First-principles data

[r2SCAN+rVV10] monoclinic GeO4Pd in C2/m: m_e* at 2° from c = 0.49 mₑ, electron effective mass along b = 1.3 mₑ, effective electron mass at 2° to the a* axis = 44 mₑ
[r2SCAN+U shifted to the HSE06 gap] triclinic Fe9O16Ti3 in P-1: index of refraction at 589 nm along a principal axis tilted 3° from a = 2.53, refractive index at 589 nm nearly normal to the ab plane = 2.59, principal refractive index at 589 nm approximately along b* = 2.64
[r2SCAN] tetragonal Al2PdZr2 in P4/mbm: atomic volume = 18.4 Å³/atom
[r2SCAN] tetragonal IrNi2Sn in P4/mmm: volume-normalized absorption cross section of a small nanosphere in water (400–700 nm) = 15 μm²/μm³, volume-normalized absorption cross section of a small nanosphere in water (700–1350 nm) = 3.9 μm²/μm³
[HSE06] Pd6Ag3Sb in P21/m: theoretical band gap with SOC = 0.00 eV
[r2SCAN] RbCaIrH6 in F-43m: electron DOS effective mass = 1.4 mₑ, 300 K effective density of conduction-band states N_C = 4.4e+19 cm^-3, energy separation between the two lowest conduction bands = 1.46 eV, valence-band separation E_v1 − E_v2 = 0.00 eV
[r2SCAN+rVV10] Y4BiAs2Te in P2/m: colour parameter L* = 64, CIE 1976 a* coordinate = 2, colour coordinate b* = -3, metric chroma C*_ab = 4
[r2SCAN] orthorhombic As2STi5 in Pbam: reflectance (λ = 450 nm) = 50 %, reflectance (λ = 550 nm) = 56 %, reflectance (λ = 633 nm) = 54 %, reflectance (λ = 650 nm) = 55 %
[r2SCAN] rhombohedral CTeY2 in R3m: electric field gradient V_zz at C = 0.24 ×10²¹ V/m², (V_xx − V_yy)/V_zz at the C site = 0.00, electric field gradient V_zz at Te = 10.6 ×10²¹ V/m², (V_xx − V_yy)/V_zz at the Te site = 0.00
[r2SCAN+rVV10 shifted to the HSE06 gap] orthorhombic AsAuRb2 in Cmcm: refractive index along the a axis at 589 nm = 2.70, refractive index along the b axis at 589 nm = 3.49, refractive index n in the crystallographic c direction at λ = 589 nm = 3.41
[r2SCAN] tetragonal Cr2MnPt9 in P4/mmm: N(E_F) = 0.95 per eV per atom
[r2SCAN] WFeNi2 in I4/mmm: imaginary part of the interband dielectric function at 3 eV = 29, imaginary part of the interband dielectric function at 5 eV = 10
[r2SCAN+rVV10] rhombohedral Cl6GeRb2Zn in R-3: electron band mass = 0.33 mₑ
[r2SCAN] Gd2CoSn4 in Amm2: electron occupation of the 5d subshell per gadolinium atom = 2.3, barycentre of the filled part of the Gd 5d band referenced to the Fermi energy = -2.27 eV, electron occupation of the 4f subshell per gadolinium atom = 7.1, barycentre of the filled part of the Gd 4f band referenced to the Fermi energy = -5.69 eV, electron occupation of the 3d subshell per cobalt atom = 8.0, barycentre of the filled part of the Co 3d band referenced to the Fermi energy = -1.77 eV
[r2SCAN] MnCoP2 in Pmc21: maximum spin moment within an atomic sphere = 1.79 Bohr magnetons, altermagnetic stabilisation energy, min E_other − min E_AM = -114 meV per magnetic atom
[r2SCAN] NbCrB in Pnma: Nb 4d contribution to N(E_F) in states per eV per Nb atom = 0.45, Cr 3d contribution to N(E_F) in states per eV per Cr atom = 0.65, B 2p contribution to N(E_F) in states per eV per B atom = 0.058
[r2SCAN] orthorhombic Ag7InMg2Sb2 in Cmmm: imaginary part of the interband dielectric function at 0.5 eV = 71, imaginary part of the interband dielectric function at 0.75 eV = 75, imaginary part of the interband dielectric function at 1 eV = 52, imaginary part of the interband dielectric function at 1.25 eV = 32, imaginary part of the interband dielectric function at 1.5 eV = 22, imaginary part of the interband dielectric function at 2 eV = 19
[r2SCAN+U] Ra2La2Mn4O11 in Cmmm: electron occupation of the 2p subshell per oxygen atom = 5.1, oxygen 2p band centre (filled states only, valence band top at zero) = -3.00 eV
[r2SCAN+rVV10] rhombohedral Ag4Cl12CsPb3 in R32: DOS(E_F) (with SOC) = 0.41 per eV per atom
[r2SCAN+rVV10 shifted to the HSE06 gap] triclinic AlBa2Se5Y in P-1: refractive index extrapolated to infinite wavelength = 2.34, electronic dielectric constant = 5.48, optical constant n at 589 nm = 2.47, optical birefringence (λ → ∞) = 0.045, birefringence (λ = 589 nm) = 0.054, photon energy at which the direct absorption coefficient reaches 1 μm⁻¹ = 3.30 eV
[r2SCAN] tetragonal Al5Ni in P4/mmm: colour parameter L* = 92, CIE 1976 a* coordinate = -2, colour coordinate b* = 0.00, metric chroma C*_ab = 2
[r2SCAN] KTP-type KO5PSn: average Bader volume of K = 20.2 Å³, average Bader volume of Sn = 9.8 Å³, average Bader volume of P = 2.8 Å³, average Bader volume of O = 16.0 Å³
[r2SCAN] monoclinic Al5Ni3 in C2/c: ρλ along the worst axis = 21.9 ×10⁻¹⁶ Ω m²
[HSE06] CsY2InS4 in P-6m2: theoretical minimum direct band gap = 2.88 eV, theoretical band gap with SOC = 2.22 eV